Computed values

formula  case  theory  remark  result
a shorted capacitor of polar (Pca21) Hf0.5Zr0.5O2 (001) between W(110) electrodes  8 cation planes thick, ordered alloy, bcc W strained to fit the film, abrupt single-domain model, polarization counted from cubic fluorite, with 1/2 O added for each outermost cation at its top interface, polarized away from the top interface, planes counted from the interface that the polarization points away from  r2SCAN+rVV10  not checked against measurements  layer-averaged cation Bader charge (cation layer 7) 2.66 e; layer-averaged cation Bader charge (cation layer 8) 2.28 e
shorted parallel-plate capacitor made of (0001)-oriented WZ AlN and (001)-oriented, silicon-terminated CoSi2 electrodes  8 cation planes thick, fluorite-type CoSi2 strained to fit the film, abrupt single-domain model, planes counted from the interface that the polarization points away from  r2SCAN+rVV10  not checked against measurements; an electrode reconstructed  layer-averaged cation Bader charge (cation layer 7) 2.40 e; layer-averaged cation Bader charge (cation layer 8) 2.30 e
CoSi2(001)/Pca2_1-Hf0.5Zr0.5O2(001)/CoSi2(001) junction in short circuit with Si termination of both electrodes  16 cation planes thick, ordered alloy, fluorite-type CoSi2 strained to fit the film, abrupt single-domain model, polarization counted from cubic fluorite, planes counted from the interface that the polarization points away from  r2SCAN+rVV10  not checked against measurements; the electrode is strained by up to 5.1%  layer-averaged cation Bader charge (cation layer 7) 2.67 e; layer-averaged cation Bader charge (cation layer 8) 2.67 e; layer-averaged cation Bader charge (cation layer 9) 2.67 e; layer-averaged cation Bader charge (cation layer 10) 2.67 e; layer-averaged cation Bader charge (cation layer 11) 2.67 e; layer-averaged cation Bader charge (cation layer 12) 2.67 e
shorted parallel-plate capacitor made of (0001)-oriented WZ Al0.75Y0.25N and (111)-oriented, silicon-terminated CoSi2 electrodes  8 cation planes thick, ordered alloy with zigzag chains of the rarer cation, fluorite-type CoSi2 strained to fit the film, abrupt single-domain model, planes counted from the interface that the polarization points away from  r2SCAN+rVV10  not checked against measurements; an electrode reconstructed  layer-averaged cation Bader charge (cation layer 7) 2.28 e; layer-averaged cation Bader charge (cation layer 8) 2.19 e
short-circuited Rh(111)/Pca2_1-HfO2(001)/Rh(111) heterostructure  8 cation planes thick, fcc Rh strained to fit the film, abrupt single-domain model, polarization counted from cubic fluorite, planes counted from the interface that the polarization points away from  r2SCAN+rVV10  not checked against measurements; the electrode is strained by up to 5.8%  layer-averaged cation Bader charge (cation layer 7) 2.65 e; layer-averaged cation Bader charge (cation layer 8) 2.44 e
wurtzite Ga0.67Sc0.33N(0001) capacitor with Mo-terminated MoN(0001) electrodes under short-circuit boundary conditions  8 cation planes thick, ordered alloy with zigzag chains of the rarer cation, NiAs-type MoN strained to fit the film, single domain, planes counted from the interface that the polarization points away from  r2SCAN+rVV10  not checked against measurements; an interface reacted  layer-averaged cation Bader charge (cation layer 7) 1.30 e; layer-averaged cation Bader charge (cation layer 8) 0.48 e
CoAl(110)/w-GaN(0001)/CoAl(110) heterostructure under short-circuit boundary conditions  8 cation layers in the film, CoAl (CsCl prototype) strained to the film's in-plane lattice, sharp-interface monodomain model, layers indexed from tail to head of P  r2SCAN+rVV10  not checked against measurements  layer-averaged cation Bader charge (cation layer 7) 1.61 e; layer-averaged cation Bader charge (cation layer 8) 1.22 e
tetragonal-phase (P4mm) KNbO3(001) with LaO-terminated LaNiO3(001) top and bottom contacts shorted together  17 cation planes thick, ending in NbO2, cubic perovskite LaNiO3 strained to fit the film, abrupt single-domain model, planes counted from the interface that the polarization points away from  r2SCAN+rVV10  not checked against measurements  layer-averaged cation Bader charge (cation layer 7) 2.84 e; layer-averaged cation Bader charge (cation layer 8) 0.83 e; layer-averaged cation Bader charge (cation layer 9) 2.83 e; layer-averaged cation Bader charge (cation layer 10) 0.83 e; layer-averaged cation Bader charge (cation layer 11) 2.82 e; layer-averaged cation Bader charge (cation layer 12) 0.83 e
short-circuited Mo(110)/Pca2_1-Hf0.5Zr0.5O2(001)/Mo(110) heterostructure  8 cation planes thick, ordered alloy, bcc Mo strained to fit the film, abrupt single-domain model, polarization counted from cubic fluorite, with La in place of all the outermost cations and 1/2 O removed for each outermost cation at its top interface, polarized toward the top interface, planes counted from the interface that the polarization points away from  r2SCAN+rVV10  not checked against measurements  layer-averaged cation Bader charge (cation layer 7) 2.65 e; layer-averaged cation Bader charge (cation layer 8) 1.85 e
short-circuited Pt(111)/wurtzite Al0.67Sc0.33N(0001)/Pt(111) capacitor  8 cation planes thick, ordered alloy with zigzag chains of the rarer cation, fcc Pt strained to fit the film, abrupt single-domain model, with 1/3 N removed and 1/3 O added for each outermost cation at its top interface, polarized toward the top interface, planes counted from the interface that the polarization points away from  r2SCAN+rVV10  not checked against measurements  layer-averaged cation Bader charge (cation layer 7) 2.24 e; layer-averaged cation Bader charge (cation layer 8) 2.19 e
shorted parallel-plate capacitor made of (0001)-oriented WZ AlN and (001)-oriented, silicon-terminated NiSi2 electrodes  8 cation planes thick, fluorite-type NiSi2 strained to fit the film, abrupt single-domain model, planes counted from the interface that the polarization points away from  r2SCAN+rVV10  not checked against measurements; an electrode reconstructed  layer-averaged cation Bader charge (cation layer 7) 2.39 e; layer-averaged cation Bader charge (cation layer 8) 2.30 e
ferroelectric Pca2_1 Hf0.5Zr0.5O2(001) film sandwiched between O-terminated IrO2(100) electrodes under short-circuit conditions  8 cation planes thick, ordered alloy, rutile IrO2 strained to fit the film, abrupt single-domain model, polarization counted from cubic fluorite, polarized from bottom to top, with one O moved from the film's outermost layer into the electrode at the top interface, one per 79 Å², neutral cell, planes counted from the interface that the polarization points away from  r2SCAN+rVV10  not checked against measurements; an electrode reconstructed; the film became distorted at an interface  layer-averaged cation Bader charge (cation layer 7) 2.66 e; layer-averaged cation Bader charge (cation layer 8) 2.61 e
shorted parallel-plate capacitor made of (0001)-oriented WZ GaN and (111)-oriented, carbon-terminated TiC electrodes  8 cation planes thick, rock-salt TiC strained to fit the film, single domain, planes counted from the interface that the polarization points away from  r2SCAN+rVV10  not checked against measurements; an interface reacted  layer-averaged cation Bader charge (cation layer 7) 1.26 e; layer-averaged cation Bader charge (cation layer 8) 0.58 e
a shorted capacitor of polar (Pca21) Hf0.5Zr0.5O2 (001) between Ti-ended TiN(111) electrodes  8 cation planes thick, ordered alloy, rock-salt TiN strained to fit the film, abrupt single-domain model, polarization counted from cubic fluorite, with Ti in place of all the outermost cations at its top interface, polarized away from the top interface, planes counted from the interface that the polarization points away from  r2SCAN+rVV10  not checked against measurements; the film became distorted at an interface  layer-averaged cation Bader charge (cation layer 7) 2.54 e; layer-averaged cation Bader charge (cation layer 8) 1.97 e
shorted parallel-plate capacitor made of (0001)-oriented WZ Al0.67Sc0.33N and (001)-oriented, iridium-terminated IrAl electrodes  8 cation planes thick, ordered alloy with zigzag chains of the rarer cation, CsCl-type IrAl strained to fit the film, abrupt single-domain model, planes counted from the interface that the polarization points away from  r2SCAN+rVV10  not checked against measurements; the electrode is strained by up to 5.7%  layer-averaged cation Bader charge (cation layer 7) 2.22 e; layer-averaged cation Bader charge (cation layer 8) 2.16 e
shorted parallel-plate capacitor made of (0001)-oriented WZ Zn0.67Mg0.33O and (111)-oriented, tantalum-terminated TaN electrodes  8 cation planes thick, ordered alloy with zigzag chains of the rarer cation, rock-salt TaN strained to fit the film, single domain, planes counted from the interface that the polarization points away from  r2SCAN+rVV10  not checked against measurements; an interface reacted  layer-averaged cation Bader charge (cation layer 7) 1.01 e; layer-averaged cation Bader charge (cation layer 8) 0.73 e
ferroelectric Pca2_1 ZrO2(001) film sandwiched between Ta-terminated TaN(111) electrodes under short-circuit conditions  8-cation-layer single-domain film, rock-salt TaN electrodes strained to match it, atomically abrupt interfaces, polarization relative to the cubic fluorite phase, layers counted from the interface at the tail of the polarization vector  r2SCAN+rVV10  not checked against measurements; an electrode reconstructed  layer-averaged cation Bader charge (cation layer 7) 2.67 e; layer-averaged cation Bader charge (cation layer 8) 2.14 e
short-circuited Pt/BaTiO3/Pt heterostructure (tetragonal P4mm film, all layers (001)-oriented)  16 cation planes thick, ending in TiO2 below and BaO above, fcc Pt strained to fit the film, abrupt single-domain model, polarized toward the top interface, planes counted from the interface that the polarization points away from  r2SCAN+rVV10  not checked against measurements  layer-averaged cation Bader charge (cation layer 7) 2.28 e; layer-averaged cation Bader charge (cation layer 8) 1.56 e; layer-averaged cation Bader charge (cation layer 9) 2.28 e; layer-averaged cation Bader charge (cation layer 10) 1.56 e; layer-averaged cation Bader charge (cation layer 11) 2.28 e; layer-averaged cation Bader charge (cation layer 12) 1.57 e
ferroelectric Pca2_1 Hf0.5Zr0.5O2(001) film sandwiched between C-terminated TaC(111) electrodes under short-circuit conditions  8 cation planes thick, ordered alloy, rock-salt TaC strained to fit the film, single domain, polarization counted from cubic fluorite, planes counted from the interface that the polarization points away from  r2SCAN+rVV10  not checked against measurements; an electrode reconstructed; an interface reacted  layer-averaged cation Bader charge (cation layer 7) 2.66 e; layer-averaged cation Bader charge (cation layer 8) 2.47 e
short-circuited Pd/KNbO3/Pd heterostructure (tetragonal P4mm film, all layers (001)-oriented)  17 cation planes thick, ending in KO, fcc Pd strained to fit the film, abrupt single-domain model, planes counted from the interface that the polarization points away from  r2SCAN+rVV10  not checked against measurements  layer-averaged cation Bader charge (cation layer 7) 0.83 e; layer-averaged cation Bader charge (cation layer 8) 2.86 e; layer-averaged cation Bader charge (cation layer 9) 0.83 e; layer-averaged cation Bader charge (cation layer 10) 2.86 e; layer-averaged cation Bader charge (cation layer 11) 0.83 e; layer-averaged cation Bader charge (cation layer 12) 2.86 e
short-circuited Ag(110)/wurtzite AlN(0001)/Ag(110) capacitor  film: 8 cation layers, single domain, electrodes: FCC Ag strained to film, interfaces: abrupt, layer numbering: ascending in the direction of P  r2SCAN+rVV10  not checked against measurements; the electrode is strained by up to 7.0%; an electrode reconstructed  layer-averaged cation Bader charge (cation layer 7) 2.40 e; layer-averaged cation Bader charge (cation layer 8) 2.24 e
short-circuited Mo(111)/wurtzite Al0.86Sc0.14N(0001)/Mo(111) capacitor  8 cation planes thick, ordered alloy with zigzag chains of the rarer cation, bcc Mo strained to fit the film, abrupt single-domain model, planes counted from the interface that the polarization points away from  r2SCAN+rVV10  not checked against measurements; the electrode is strained by up to 5.8%  layer-averaged cation Bader charge (cation layer 7) 2.32 e; layer-averaged cation Bader charge (cation layer 8) 2.04 e
short-circuited Ir(111)/wurtzite Al0.67Sc0.33N(0001)/Ir(111) capacitor  abrupt-interface single-domain slab with 8 cation planes, minority cations forming ordered zigzag chains, film lattice imposed in plane on fcc Ir, polarization directed toward higher plane numbers  r2SCAN+rVV10  not checked against measurements  layer-averaged cation Bader charge (cation layer 7) 2.23 e; layer-averaged cation Bader charge (cation layer 8) 2.17 e
tetragonal-phase (P4mm) BaTiO3(001) with NiO2-terminated LaNiO3(001) top and bottom contacts shorted together  17 cation planes thick, ending in BaO, cubic perovskite LaNiO3 strained to fit the film, abrupt single-domain model, planes counted from the interface that the polarization points away from  r2SCAN+rVV10  not checked against measurements  layer-averaged cation Bader charge (cation layer 7) 1.56 e; layer-averaged cation Bader charge (cation layer 8) 2.30 e; layer-averaged cation Bader charge (cation layer 9) 1.56 e; layer-averaged cation Bader charge (cation layer 10) 2.30 e; layer-averaged cation Bader charge (cation layer 11) 1.56 e; layer-averaged cation Bader charge (cation layer 12) 2.30 e